DFT results

formula & symmetry & system & functional & remark & result \\
\hline
gas-phase dissociation SiMe2(SiMe3)⁻ → SiMe(SiMe3)⁻ + CH3 & - & - & ωB97M-V//ωB97X-D3(BJ) & not checked against measurements & D(0 K) 2.99 eV \\
a-InGaZnO$_4$ model prepared by cooling at 270 K/ps & - & O atom (bonded to 1 In, 1 Ga and 1 Zn at 1.83 to 2.16 Å), pristine, quenched model 4 & r²SCAN & such values missed their lab check; a learned potential made the glass; the sign means little, as η is near 1 & oxygen-17 quadrupolar coupling C_Q -4.62 MHz; EFG tensor asymmetry 0.94 \\
a 5-layer stack of MoS2 in AbA CaC AcA CaC AcA stacking & - & sites lettered from the bottom, anions in capitals & r²SCAN+rVV10 & - & interlayer spacing between layers 1 and 2 from the bottom (nearest atomic planes) 3.097 Å; interlayer spacing between layers 2 and 3 from the bottom (nearest atomic planes) 3.108 Å; interlayer spacing between layers 3 and 4 from the bottom (nearest atomic planes) 3.107 Å; interlayer spacing between layers 4 and 5 from the bottom (nearest atomic planes) 3.115 Å \\
polar orthorhombic hafnium oxide & Pca2$_1$, orthorhombic & substitutional sulfur impurity at the oxygen site, at the 4a Wyckoff position, nearest neighbours 3 Hf + 1 O, d$_{avg}$ = 2.21 Å, Δμ$_i$ = 0 for all exchanged species, referenced to the pure elements & r²SCAN with HSE06 band edges & not checked against measurements & energy of defect formation with the Fermi level at the gap centre 5.24 eV; favored charge state for the Fermi level at the gap center 0.00 e \\
In$_2$O$_3$ with an amorphous structure & - & O atom (neighbours In at 2.13 Å (which has 6 O), In at 2.15 Å (5 O), In at 2.18 Å (6 O), In at 2.43 Å (5 O); 3.04 Å from the defect) at an O vacancy (charge +2; the missing O was bonded to 3 In; nearest metals In at 2.1 Å, In at 2.5 Å, In at 3.3 Å, In at 3.4 Å and In at 3.5 Å) & r²SCAN ΔSCF & not checked against measurements; a learned potential made the glass; includes a lasting rearrangement of the glass; without the cell's charged background, about 0.2 eV higher per unit of positive charge & O 1s core-level binding energy shift relative to the O average in the defect-free film 0.35 eV \\
the (11-27)[1-100] symmetric tilt grain boundary in hcp Ru & - & - & RPBE & not checked against measurements & work of separation into two free surfaces 3.78 J/m² \\
polar orthorhombic (Pca21) HfO2 with Mg on 3.12% of the cation sites and compensating vacancies on 1.56% of the O sites & - & stress-free, one quasi-random Hf31MgO63 cell, uniform polarization reversal with the polar and spacer layers swapping roles & HSE06 on r²SCAN+rVV10 geometries & another path to the same state is lower & calculated energy band gap (at the transition state) 5.48 eV \\
monoclinic zirconia & P2$_1$/c, monoclinic & substitutional magnesium impurity at the zirconium site, net charge 0 e & r²SCAN & - & atoms-in-molecules (AIM) charge of one oxygen atom 2.4 Å from the defect's center -1.36 e; atoms-in-molecules (AIM) charge of one zirconium atom 3.2 Å from the defect's center 2.66 e; mean QTAIM charge q(Zr) of 2 atoms 3.4 Å from the centre of the defect 2.66 e; mean QTAIM charge q(Zr) of 2 atoms 3.5 Å from the centre of the defect 2.67 e; atoms-in-molecules (AIM) charge of one oxygen atom 3.5 Å from the defect's center -1.30 e; atoms-in-molecules (AIM) charge of one zirconium atom 3.6 Å from the defect's center 2.66 e \\
Si(111)-Cl surface & - & reaction GeH4(g) + Cl* → H* + GeH3Cl(g) (exchange with a surface group; the two bonds swap partners) at a surface Si atom, A = 1.15 nm² per surface cell & HSE06-D3(BJ)//r²SCAN+rVV10 with a ωB97M-V cluster correction & not checked against measurements & energy barrier measured from the adsorbed state 2.35 eV; ΔE$_{TS}$ with reactants at infinite separation as reference 2.18 eV; reverse activation energy from the adsorbed products 2.23 eV; effective energy barrier including the desorption step (largest climb from any state to any later state) 2.35 eV \\
gas-phase dissociative electron attachment e⁻ + SnMe3F → SnMe3 + F⁻ & - & - & B2GP-PLYP-D3(BJ)//ωB97X-D3(BJ) & not checked against measurements & E$_{th}$ (thermochemical, 0 K) 1.95 eV \\
reaction cyclo[CH2CH2CHCHCH]* → CpH* + H* on Si-terminated PtSi(011) (axes b < a < c) & - & - & rev-vdW-DF2 & - & breaking C-H bond distance at the TS 1.72 Å; rigid-slab imaginary frequency at the first-order saddle point, given as a positive number 565 cm^-1; q$_{ads}$(TS), net Bader charge -0.81 e; zero-point vibrational energy correction to the forward reaction barrier -0.17 eV \\
gas-phase reaction Fe(C2H4)(CO)4 → Fe(C2H4)(CO)3 + CO & - & - & ωB97M(2)//PBE0-D3(BJ) & this method missed its lab check; far from the other functionals; a ground state's spin is unsure & bond dissociation enthalpy (BDE) at 298 K 259.6 kJ/mol \\
a-Si$_3$N$_4$ with 4.3 NH$_2$/nm² and 4.3 NH/nm² & - & bis(cyclopentadienyl)dimethylhafnium adsorbed on a full inhibitor layer of acetylacetone (enol) (bound by Hacac + NH2* → C5H7O2* + NH3; 3.4 per nm²), less one molecule per cell,, A = 1.16 nm² per cell & ωB97M-V//r²SCAN+rVV10 & not checked against measurements; one patch of a glass that a learned potential made; the slab has a lower form & adsorption energy of the intact molecule, negative when bound -0.94 eV \\
amorphous SiO2 with 4.1 OH per nm² & - & reaction O-[C3H9Si]* + MoOF4 → O-MoOF3* + [C3H9Si]F at a full inhibitor layer of (dimethylamino)trimethylsilane (bound by SiMe3(NMe2) + H* → SiC3H9* + C2H7N; 2.8 per nm²), less one molecule per cell,, 1.45 nm² cell, gas at 10 Pa & transition-state theory on HSE06-D3(BJ)//r²SCAN+rVV10 & not checked against measurements; one patch of a glass that a learned potential made; the slab has a lower form; with estimated vibrations & log10 of the rate constant from the adsorbed state in s⁻¹ at 400 °C -0.8 \\
bare TiN(100) & - & reaction MoO2Cl2 → MoO2Cl* + Cl* at a full inhibitor layer of hexanethiol (bound by HexSH → C6H13S* + ½ H2; 5.6 per nm²), 1.78 nm² cell, gas at 10 Pa & transition-state theory on r²SCAN+rVV10 & not checked against measurements; from a constrained structure, not a true saddle; its electronic state is in doubt; the inhibitors move aside, over an unknown barrier; the top may be a constrained point on the way into the layer; with estimated vibrations & base-10 logarithm of the Arrhenius A factor for reaction from the adsorbed precursor state in s⁻¹ at 400 °C 12.2; log10 of the rate constant from the adsorbed state in s⁻¹ at 400 °C -3.9 \\
ZrN (zirconium nitride) & Fm$\bar{3}$m, cubic & interstitial chlorine diffusion, at the energy minimum Cl displaces one N atom and sits on its lattice site & r²SCAN & not checked against measurements; the small cell strains the interstitial, raising its energy; the small cell strains the saddle, raising its energy & E$_m$ (3D diffusion, without ZPE) 2.21 eV; E$_m$ (3D diffusion, with ZPE) 2.20 eV \\
gas-phase dissociative electron attachment e⁻ + ReO3Me → ReO2Me⁻ + O & - & - & B2GP-PLYP-D3(BJ)//ωB97X-D3(BJ) & not checked against measurements & E$_{th}$ (thermochemical, 0 K) 4.78 eV \\
reaction SiOH* → OH* + Si* on Si-terminated tetragonal MoSi2(112) & - & - & harmonic transition-state theory on optB88-vdW//rev-vdW-DF2 & the same calculation in rev-vdW-DF2 missed its lab check on barriers; the surface itself rearranges & log10(k$_f$/s⁻¹) at 200 °C 6.1; log10(k$_f$/s⁻¹) at 300 °C 7.2; log10(k$_f$/s⁻¹) at 400 °C 8.0 \\
AlN (aluminum nitride) & - & hydrogen in an interstitial position adjacent to an aluminum-site vacancy, charge -2, Cs symmetry, local vibrational mode: the 3rd highest of 3, a bend or wag of H across its bond to N & r²SCAN & - & isotopic shift in harmonic frequency on replacing ¹⁴N with ¹⁵N at a site 1.03 Å from the defect's H -3.8 cm^-1 \\
C54-titanium disilicide & - & lattice parameters ordered a < b < c & GGA-PBEsol & not checked against measurements & Sharvin conductance per unit area through the (111) plane 0.638 ×10¹⁵ S/m²; ballistic conductance per area, mean over all planes 0.619 ×10¹⁵ S/m² \\
nitrided SiO$_2$/4H-SiC(11$\bar{2}$0) & - & Si dangling bond (backed by two C and one N) (charge +1; 0.9 Å into the 4H-SiC from the interface; nearest its centre are Si at 0.0 Å, N at 1.7 Å and C at 1.8 Å) in a stack & PBEsol on HSE06 geometries & atoms' shifts narrowly missed their lab check; one small model of the interface & defect-induced initial-state Si 2p binding-energy shift averaged over 3 atoms 3.2 Å from the defect center (lower-valued of 2 site types at that distance) 0.54 eV; initial-state Si 2p core-level shift (CLS) in binding energy due to the defect for a single atom at 3.2 Å from its centre (higher in value of 2 inequivalent sites there) 0.60 eV; change in C 1s binding energy on introducing the defect (initial-state model, 3-atom average at 3.3 Å from the defect centre) 0.57 eV; initial-state N 1s BE with the defect minus that without it, for one atom 3.4 Å from the defect center 0.48 eV; initial-state O 1s BE with the defect minus that without it, for one atom 3.5 Å from the defect center 0.54 eV \\
Bi-doped SiGe (F-43m, 8.7×10²⁰ cm⁻³, 3.7% of Ge sites substituted) & - & ordered alloy supercell, periodic charge-neutral doping, pristine r2SCAN lattice constants, SOC not included & HSE06 on r²SCAN geometries & not checked against measurements & number of free electrons per dopant atom 1; calculated band gap E$_g$ of the undoped host 1.100 eV \\
COS adsorbed on bare NiAl(110) & - & coverage 1.08 per nm², intact & r²SCAN+rVV10 & at best metastable, as a reacted form is lower in r2SCAN+rVV10 & length of the shortest adsorbate-to-surface S-Ni bond 2.36 Å; length of the shortest adsorbate-to-surface S-Al bond 2.35 Å; length of the shortest adsorbate-to-surface C-Ni bond 1.89 Å; length of the shortest adsorbate-to-surface O-Al bond 1.86 Å; largest S-C bond length change, adsorbed minus free molecule 0.220 Å; largest C-O bond length change, adsorbed minus free molecule 0.142 Å \\
Na single atom on suspended monolayer h-BN containing a four-atom vacancy cluster (N + 3 nearest neighbours) & - & - & rev-vdW-DF2 on r²SCAN+rVV10 geometries & the same calculation in r2SCAN+rVV10 missed its lab check & adsorption energy at the most stable site, relative to the isolated atom (positive = bound) 3.48 eV; E$_{TS}$ (through-sheet penetration, free atom = 0) -3.42 eV; energy change from an adatom on the pristine sheet to the most stable site -3.32 eV; energy of the penetration transition state referenced to the adatom on the pristine sheet -3.27 eV \\
CCHCH(O)CHC on Ir(111) & - & - & rev-vdW-DF2 & - & q$_{ads}$ (Bader) -1.04 e; work function change upon adsorption at one adsorbate per 1.03 nm² -0.54 eV; highest-frequency harmonic mode of the adsorbate 3042 cm^-1 \\
electron-induced ion-pair dissociation of gaseous Rh(CO)(PF$_3$) into CO⁺ and Rh(PF$_3$)⁻ & - & - & B2GP-PLYP-D3(BJ)//ωB97X-D3(BJ) & not checked against measurements & E$_{th}$ (thermochemical, 0 K) 13.92 eV \\
gas-phase dissociative ionization e⁻ + SiEtCl3 → SiCl3⁺ + C2H5 + 2 e⁻ & - & - & ωB97M-V//ωB97X-D3(BJ) & not checked against measurements & E$_{th}$ (thermochemical, 0 K) 11.68 eV \\
TiB$_2$ (titanium diboride) & P6/mmm, hexagonal & interstitial oxygen diffusion & r²SCAN & not checked against measurements & E$_m$ (3D diffusion, without ZPE) 1.04 eV; E$_m$ (3D diffusion, with ZPE) 1.02 eV \\
reaction Sc(N(CH3)2)3* + H* → Sc(N(CH3)2)2* + HN(CH3)2* on Al/Sc-terminated Al3Sc(111) & - & - & harmonic transition-state theory on rev-vdW-DF2 & this method missed its lab check on barriers; the saddle is only one stage's, and another may be higher; DFT didn't follow the whole path & log10 of the forward reaction rate per site in s⁻¹ at unit coverages and 200 °C 3.2; log10 of the forward reaction rate per site in s⁻¹ at unit coverages and 300 °C 5.1; log10 of the forward reaction rate per site in s⁻¹ at unit coverages and 400 °C 6.4; base-10 logarithm of the per-site reverse rate constant in s⁻¹ at 300 °C and unit coverages 8.1 \\
m-Hf$_{0.5}$Zr$_{0.5}$O$_2$ ($\bar{1}$11) slab in vacuum (P21/c, 5 cation layers) & - & alternating Hf and Zr planes, 1 HF adsorbed per 44 Å² cell on each surface & one-shot HSE06 on r²SCAN+rVV10 orbitals and geometries & not checked against measurements; sensitive to the arrangement of H & ionisation energy minus that of the adsorbate-free film (taken from the bulk valence band edge, mean of both sides) -0.42 eV \\
Rh thermal ALD on Rh(111) with RhH(CO)$_4$ as the precursor and N$_2$O as the co-reactant & - & doses: 10 Pa for 2 s then 100 Pa for 10 s, with 5 s purges & a mean-field microkinetic model on r²SCAN+rVV10//rev-vdW-DF2 (worse than guessing on published processes) & this model missed its lab check; the model has no sink for the precursor's carbon, so any that stays limits growth; the slab's lower magnetic state isn't used; unlimited, CVD-like growth from an endless supply of gas & net Rh loading per cycle at T = 200 °C 640 atoms/nm²; net Rh loading per cycle at T = 300 °C 73000 atoms/nm²; net Rh loading per cycle at T = 400 °C 140000 atoms/nm² \\
HF + SiH(SiH$_3$)(OSiH$_3$)$_2$ → SiF(SiH$_3$)(OSiH$_3$)$_2$ + H$_2$ (in water) & - & 1 molar in pure water, molecules treated as undissociated, explicit solvent omitted & ωB97M-V/C-PCM//B3LYP-D4 & checked against only a few measurements & Gibbs free energy of reaction at 25 °C -131.8 kJ/mol \\